rigid-ion Morse (force field) run on cubic barium zirconate [Pm-3m, #221], -3% equibiaxial strain in (110) finished: strain energy = 31.08 meV per atom, mean in-plane stress σ_∥ (positive = tensile) = -11.85 GPa
MACE-MPA-0 (machine-learned potential) run on Ge2 O8 Si1 Sn1 [Pmmm, #47], +1% uniaxial deformation along [001] finished: strain energy = 1.128 meV per atom, stress along the uniaxial loading direction (positive for tension) = 3.552 GPa
MACE-MPA-0 (machine-learned potential) run on Eu1 O6 Sr1 Ti2 [I-42m, #121], -1.5% equibiaxial strain in (001) finished: strain energy = 5.234 meV per atom, mean in-plane stress σ_∥ (positive = tensile) = -4.647 GPa
SevenNet-0 (machine-learned potential) run on Y3AgPd2Si2Ge [Amm2], +2% uniaxial strain along [100] finished: strain energy = 2.130 meV per atom, stress along the uniaxial loading direction (positive for tension) = 1.779 GPa
MEAM (force field) run on TiPd2 [I4/mmm], +1.5% uniaxial strain along [100] finished: strain energy = 0.614 meV per atom, stress along the uniaxial loading direction (positive for tension) = 0.857 GPa
r2SCAN meta-GGA run on Bi2SbS2 [C2/m], +4.5% biaxial strain in the (001) plane finished: strain energy = 16.48 meV per atom, mean in-plane stress σ_∥ (positive = tensile) = 1.889 GPa
PET-OMat-S (machine-learned potential) run on Al1 Fe2 Ti1 [P4/mmm, #123], -1.5% equibiaxial strain in (100) finished: strain energy = 5.511 meV per atom, mean in-plane stress σ_∥ (positive = tensile) = -4.876 GPa
r2SCAN meta-GGA run on Ba2SeH2 [I4/mmm], +1.6% uniaxial strain along [100] finished: strain energy = 1.268 meV per atom, stress along the uniaxial loading direction (positive for tension) = 1.158 GPa
GFN1-xTB (tight binding) run on Pb6 S1 Se4 Te1 [P3m1, #156], -1.2% equibiaxial strain in (0001) finished: strain energy = 1.806 meV per atom, mean in-plane stress σ_∥ (positive = tensile) = -0.943 GPa
r2SCAN meta-GGA run on Ag3AsO4 (silver arsenate) [R3c, #161], +1% uniaxial deformation along [11-20] finished: strain energy = 0.102 meV per atom, stress along the uniaxial loading direction (positive for tension) = 0.283 GPa
DFT (PBEsol) run on Hg3ZnS2Se2 [P3m1], +1% uniaxial strain along [1-100] finished: strain energy = 0.266 meV per atom, stress along the uniaxial loading direction (positive for tension) = 0.397 GPa
SevenNet-l3i5 (machine-learned potential) run on Mo5 Nb2 [I4/mmm, #139], -1.6% uniaxial deformation along [110] finished: strain energy = 1.183 meV per atom, stress along the uniaxial loading direction (positive for tension) = -1.447 GPa
DFT (PBEsol) run on Ag3Au3In2 [C2], +3% biaxial strain in the (001) plane (remark: doubtful) finished: strain energy = 8.537 meV per atom
DFT (PBEsol) run on Ir2 S1 Se1 Sn2 [Pc, #7], ε_biax = +2.4% in the (010) plane, all other strains zero finished: strain energy = 21.05 meV per atom, mean in-plane stress σ_∥ (positive = tensile) = 6.862 GPa
r2SCAN meta-GGA run on Ca2LaInS4 [P2/m], +2.4% biaxial strain in the (001) plane finished: strain energy = 6.667 meV per atom, mean in-plane stress σ_∥ (positive = tensile) = 1.750 GPa
PET-OMat-S (machine-learned potential) run on Co2 Ta1 [Fd-3m, #227], +1.5% equibiaxial strain in (001) finished: strain energy = 6.148 meV per atom, mean in-plane stress σ_∥ (positive = tensile) = 5.067 GPa
r2SCAN meta-GGA run on Al2 Mo1 Ti3 [P-3m1, #164], +1.5% uniaxial deformation along [0001] finished: strain energy = 2.526 meV per atom, stress along the uniaxial loading direction (positive for tension) = 3.666 GPa
r2SCAN meta-GGA run on CuAgB2Se4 [I-4], +1% biaxial strain in the (001) plane finished: strain energy = 1.083 meV per atom, mean in-plane stress σ_∥ (positive = tensile) = 0.991 GPa
DFT (PBEsol) run on Fe5 Pt2 Rh1 [I4/mmm, #139], +1% equibiaxial strain in (001) (remark: doubtful) finished: strain energy = 1.781 meV per atom
DFT (PBEsol) run on Ge4 Po1 S1 Te2 [Fmm2, #42], +1.6% equibiaxial strain in (001) finished: strain energy = 4.137 meV per atom, mean in-plane stress σ_∥ (positive = tensile) = 1.626 GPa
HISS run on BC8 silicon, +2.4% uniaxial deformation along [001] finished: strain energy = 6.093 meV per atom, stress along the uniaxial loading direction (positive for tension) = 4.578 GPa
DFT (PBEsol) run on Cd2Hg2STe3 [P3m1], +1% biaxial strain in the (0001) plane finished: strain energy = 1.457 meV per atom, mean in-plane stress σ_∥ (positive = tensile) = 0.724 GPa
MACE-MPA-0 (machine-learned potential) run on Mg2PN3 [Cmc21], +1.5% uniaxial strain along [001] finished: strain energy = 1.352 meV per atom, stress along the uniaxial loading direction (positive for tension) = 2.663 GPa
DFT (PBEsol) run on As4 Cd1 Cu1 Ge2 [I-4, #82], -1.2% equibiaxial strain in (001) finished: strain energy = 1.400 meV per atom, mean in-plane stress σ_∥ (positive = tensile) = -0.902 GPa